Calculated properties

Q: What does LDA give for ZrTiSSe3 (Pm)?
A: The mean density of states in a window of roughly ±0.2 eV centred on EF is 0.157 states/eV per atom.

Q: What does GGA-PBEsol give for Pd4Cu3Ag2 (Immm)?
A: The mean density of states in a window of roughly ±0.2 eV centred on EF is 0.506 states/eV per atom.

Q: What does r²SCAN give for Ni2PdCuSn4 (P-3m1)?
A: The mean density of states in a window of roughly ±0.2 eV centred on EF is 0.470 states/eV per atom.

Task: estimate the HLE17 result for Sc4AsSe3 (Cmmm) (-1.5% uniaxial strain along [010]).
Answer: mean density of states in a window of roughly ±0.2 eV centred on EF 0.627 states/eV per atom

Task: estimate the WC result for Ag2CuSbTe4 (I-42m).
Answer: mean density of states in a window of roughly ±0.2 eV centred on EF 0.444 states/eV per atom

Task: estimate the optB88-vdW result for BaSrRu2O6 (Imm2).
Answer: mean density of states in a window of roughly ±0.2 eV centred on EF 0.589 states/eV per atom, spin polarisation of the electronic states near the Fermi level -4.23 % and maximum local spin moment 0.993 μB

Q: What does LDA give for V3Mo5 (Im-3m)?
A: The mean density of states in a window of roughly ±0.2 eV centred on EF is 0.522 states/eV per atom.

Task: estimate the r2SCAN+rVV10 result for NiRhCu3 (Imm2).
Answer: mean density of states in a window of roughly ±0.2 eV centred on EF 0.945 states/eV per atom

Task: estimate the LAK result for Nb2Mn (I4/mmm).
Answer: mean density of states in a window of roughly ±0.2 eV centred on EF 0.454 states/eV per atom and average band velocity magnitude at EF 5.682 10⁵ m/s

Task: estimate the LDA result for cubic K2IrBr6.
Answer: mean density of states in a window of roughly ±0.2 eV centred on EF 0.858 states/eV per atom

Q: What does GGA-PBEsol give for Ti5In4Si (P4/mmm)?
A: The mean density of states in a window of roughly ±0.2 eV centred on EF is 0.777 states/eV per atom.

Q: What does GGA-PBEsol give for Au4Cu3 (I4/mmm)?
A: The mean density of states in a window of roughly ±0.2 eV centred on EF is 0.302 states/eV per atom.

Q: What does WC give for Hf2Co3Si4 (P-3m1)?
A: The mean density of states in a window of roughly ±0.2 eV centred on EF is 0.688 states/eV per atom.

Task: estimate the MS0 result for CdRhBr6 (R-3).
Answer: mean density of states in a window of roughly ±0.2 eV centred on EF 0.829 states/eV per atom

Task: estimate the rev-vdW-DF2 result for VPt2Se3Te3 (P3m1).
Answer: mean density of states in a window of roughly ±0.2 eV centred on EF 0.459 states/eV per atom, spin polarisation of the electronic states near the Fermi level 62.90 % and maximum local spin moment 1.694 μB

Task: estimate the GGA-PBEsol result for Hg2PbBi5 (Cm) ((010) in-plane biaxial strain of +2.4%, no out-of-plane cell relaxation).
Answer: mean density of states in a window of roughly ±0.2 eV centred on EF 0.486 states/eV per atom, ΔE vs. the undeformed cell 8.553 meV/atom and average in-plane stress (tensile positive) 1.838 GPa